Calculated properties

Crystal; Space group; System; Method; Computed band gap [eV]
rhombohedral Hg3Ca2Ge; R-3m, #166; -; PBE+D3(BJ); 0.00
rhombohedral ZrHfSnSrO6; R3m, #160; -1.5% biaxial strain in the (0001) plane; revPBE; 3.26
monoclinic VAlAs2I2; Cm, #8; -4.5% uniaxial strain along [010], other dimensions held; LDA; 0.00
cubic SiC7; P-43m, #215; +2.4% biaxial strain in the (001) plane, other dimensions held; GW (G₀W₀@PBE); 3.34
RbLiTa2O6; R32; at 5 GPa; GLLB-SC; 4.79
GeOSe; P213; on the lattice of ZrOSe; HSE06; 0.00
hexagonal GaInS2; P-6m2, #187; -; HSE03; 1.73
monoclinic Al4As3Sb; Cm, #8; +1% biaxial strain in the (010) plane; HSE06@PBE; 1.49